[Pd(C₅H₇O₂)(H₂O)₂]⁺(aq) (square planar, singlet, ligand bound by 2 carbonyl O; ligand, in any protonation state: acetylacetonate) was studied in B3LYP-D4/C-PCM with 12 explicit outer waters, where its mean bond length from Pd to the ligand's carbonyl O equals 1.986 Å, its Pd–water bond distance (avg.) equals 2.060 Å, its number of hydrogen bonds accepted from the solute by outer-shell water molecules equals 4 and its hydrogen-bond number NHB (donor: outer waters, acceptor: solute) equals 3.